Computed values

Crystal & Space group & Theory & Result \\
\hline
Ba$_{2}$IrAl & R3m & r2SCAN+rVV10 & electrons per atom (filled shells, Ba 5p) 6.0; band centre from the Fermi level (filled shells, Ba 5p) -14.11 eV; electrons per atom (filled shells, Ir 5d) 8.5; band centre from the Fermi level (filled shells, Ir 5d) -2.41 eV; electrons per atom (filled shells, Al 3p) 2.4; band centre from the Fermi level (filled shells, Al 3p) -2.65 eV \\
ScZnGa5 & P4/mmm & DFT (r2SCAN) & electrons per atom (filled shells, Ga 4p) 2.1; band centre from the Fermi level (filled shells, Ga 4p) -4.04 eV \\
NaNi4(CO3)3(OH)3·3H2O & P63 & r2SCAN+U+rVV10 & electrons per atom (filled shells, O 2p) 4.9; band centre from the valence band top (filled shells, O 2p) -3.96 eV \\
Hf$_{2}$ZrZn$_{9}$ & R$\bar{3}$m & DFT (r2SCAN) & electrons per atom (filled shells, Hf 5d) 3.7; band centre from the Fermi level (filled shells, Hf 5d) -1.79 eV; electrons per atom (filled shells, Zr 4d) 3.7; band centre from the Fermi level (filled shells, Zr 4d) -1.69 eV; electrons per atom (filled shells, Zn 3d) 9.9; band centre from the Fermi level (filled shells, Zn 3d) -7.61 eV \\
LaCoSn2 & Pnma & DFT (r2SCAN) & electrons per atom (filled shells, La 5d) 2.2; band centre from the Fermi level (filled shells, La 5d) -2.23 eV; electrons per atom (filled shells, La 4f) 0.2; band centre from the Fermi level (filled shells, La 4f) -1.34 eV; electrons per atom (filled shells, Co 3d) 7.9; band centre from the Fermi level (filled shells, Co 3d) -1.93 eV \\
Sr$_{2}$Cu$_{3}$O$_{5}$ & Cmmm & DFT (r2SCAN) & electrons per atom (filled shells, Cu 3d) 9.3; band centre from the valence band top (filled shells, Cu 3d) -2.86 eV; electrons per atom (filled shells, O 2p) 5.2; band centre from the valence band top (filled shells, O 2p) -3.20 eV \\
Sr$_{2}$Pd$_{6}$P & C2/m & DFT (r2SCAN) & electrons per atom (filled shells, Pd 4d) 9.4; band centre from the Fermi level (filled shells, Pd 4d) -2.90 eV; electrons per atom (filled shells, P 3p) 3.6; band centre from the Fermi level (filled shells, P 3p) -4.89 eV \\
WCoNiRu & Pmmm & DFT (r2SCAN) & electrons per atom (filled shells, W 5d) 4.9; band centre from the Fermi level (filled shells, W 5d) -3.61 eV; electrons per atom (filled shells, Co 3d) 7.7; band centre from the Fermi level (filled shells, Co 3d) -2.50 eV; electrons per atom (filled shells, Ni 3d) 8.8; band centre from the Fermi level (filled shells, Ni 3d) -2.35 eV \\
RuIrZn & I4mm & DFT (r2SCAN) & electrons per atom (filled shells, Ru 4d) 7.4; band centre from the Fermi level (filled shells, Ru 4d) -3.09 eV; electrons per atom (filled shells, Ir 5d) 8.0; band centre from the Fermi level (filled shells, Ir 5d) -3.73 eV; electrons per atom (filled shells, Zn 3d) 10; band centre from the Fermi level (filled shells, Zn 3d) -7.33 eV \\
V$_{6}$MoCr$_{5}$ & Cmmm & DFT (r2SCAN) & electrons per atom (filled shells, V 3d) 3.9; band centre from the Fermi level (filled shells, V 3d) -1.58 eV; electrons per atom (filled shells, Mo 4d) 5.5; band centre from the Fermi level (filled shells, Mo 4d) -2.14 eV; electrons per atom (filled shells, Cr 3d) 5.2; band centre from the Fermi level (filled shells, Cr 3d) -1.62 eV \\
YAg(IO3)4 & Cc & r2SCAN+rVV10 & electrons per atom (filled shells, Ag 4d) 9.9; band centre from the valence band top (filled shells, Ag 4d) -1.13 eV; electrons per atom (filled shells, Y 4d) 1.1; band centre from the valence band top (filled shells, Y 4d) -4.41 eV; electrons per atom (filled shells, I 5p) 2.1; band centre from the valence band top (filled shells, I 5p) -6.11 eV \\
Y$_{4}$PtAu$_{3}$ & Pmm2 & DFT (r2SCAN) & electrons per atom (filled shells, Y 4d) 2.1; band centre from the Fermi level (filled shells, Y 4d) -2.48 eV; electrons per atom (filled shells, Pt 5d) 9.0; band centre from the Fermi level (filled shells, Pt 5d) -3.37 eV; electrons per atom (filled shells, Au 5d) 9.6; band centre from the Fermi level (filled shells, Au 5d) -5.24 eV \\
Gd2Re3B6 & C2/c & DFT (r2SCAN) & electrons per atom (filled shells, Gd 5d) 2.1; band centre from the Fermi level (filled shells, Gd 5d) -3.28 eV; electrons per atom (filled shells, Gd 4f) 7.1; band centre from the Fermi level (filled shells, Gd 4f) -4.71 eV; electrons per atom (filled shells, Re 5d) 5.8; band centre from the Fermi level (filled shells, Re 5d) -3.41 eV \\
BaLa$_{2}$In$_{2}$ & P4/mbm & DFT (r2SCAN) & electrons per atom (filled shells, In 5s) 1.3; band centre from the Fermi level (filled shells, In 5s) -5.19 eV; electrons per atom (filled shells, In 5p) 2.3; band centre from the Fermi level (filled shells, In 5p) -1.26 eV \\
UP2O7 & P1, No. 1 & r2SCAN+U & electrons per atom (filled shells, O 2p) 4.9; band centre from the valence band top (filled shells, O 2p) -4.56 eV \\
Y$_{4}$CuTe & Pnma & DFT (r2SCAN) & electrons per atom (filled shells, Te 5p) 4.4; band centre from the Fermi level (filled shells, Te 5p) -4.47 eV \\
FrMgGaF$_{6}$ & Imma & DFT (r2SCAN) & electrons per atom (filled shells, Ga 4s) 0.4; band centre from the valence band top (filled shells, Ga 4s) -5.40 eV; electrons per atom (filled shells, Ga 4p) 0.6; band centre from the valence band top (filled shells, Ga 4p) -3.36 eV; electrons per atom (filled shells, F 2p) 5.7; band centre from the valence band top (filled shells, F 2p) -1.62 eV \\
CuH$_{4}$P$_{2}$O$_{6}$ & P2$_{1}$/c & DFT (r2SCAN) & electrons per atom (filled shells, O 2p) 5.0; band centre from the valence band top (filled shells, O 2p) -3.78 eV \\
Ti$_{4}$Pd$_{5}$Ag & P4/mmm & DFT (r2SCAN) & electrons per atom (filled shells, Ti 3d) 2.8; band centre from the Fermi level (filled shells, Ti 3d) -1.87 eV; electrons per atom (filled shells, Pd 4d) 9.2; band centre from the Fermi level (filled shells, Pd 4d) -3.62 eV; electrons per atom (filled shells, Ag 4d) 9.9; band centre from the Fermi level (filled shells, Ag 4d) -4.53 eV \\
Zr$_{2}$CoPTe & P6$_{3}$/mmc & DFT (r2SCAN) & electrons per atom (filled shells, Zr 4d) 3.2; band centre from the Fermi level (filled shells, Zr 4d) -2.71 eV; electrons per atom (filled shells, Co 3d) 7.9; band centre from the Fermi level (filled shells, Co 3d) -2.14 eV; electrons per atom (filled shells, P 3p) 3.7; band centre from the Fermi level (filled shells, P 3p) -4.98 eV \\
PdPtZnIn & F-43m & DFT (r2SCAN) & electrons per atom (filled shells, In 5s) 1.2; band centre from the Fermi level (filled shells, In 5s) -6.91 eV; electrons per atom (filled shells, In 5p) 2.5; band centre from the Fermi level (filled shells, In 5p) -4.10 eV \\
C$_{4}$H$_{3}$N$_{3}$O$_{4}$Zn & Pca2$_{1}$ & r2SCAN+rVV10 & electrons per atom (filled shells, Zn 3d) 9.9; band centre from the valence band top (filled shells, Zn 3d) -4.37 eV; electrons per atom (filled shells, C 2p) 2.3; band centre from the valence band top (filled shells, C 2p) -4.89 eV; electrons per atom (filled shells, O 2p) 4.6; band centre from the valence band top (filled shells, O 2p) -3.36 eV \\
Bi$_{2}$Ga$_{2}$Cr$_{2}$O$_{9}$ & Pbam & r2SCAN+U & electrons per atom (filled shells, Bi 6s) 1.7; band centre from the valence band top (filled shells, Bi 6s) -9.07 eV; electrons per atom (filled shells, Bi 6p) 1.4; band centre from the valence band top (filled shells, Bi 6p) -4.30 eV; electrons per atom (filled shells, Ga 4s) 0.5; band centre from the valence band top (filled shells, Ga 4s) -6.71 eV \\
WTeCl9 & P-1 & r2SCAN+U+rVV10 & electrons per atom (filled shells, W 5d) 4.1; electrons per atom (filled shells, Te 5s) 1.4; band centre from the valence band top (filled shells, Te 5s) -9.83 eV; electrons per atom (filled shells, Te 5p) 2.6; electrons per atom (filled shells, Cl 3p) 5.3; band centre from the valence band top (filled shells, Cl 3p) -2.80 eV \\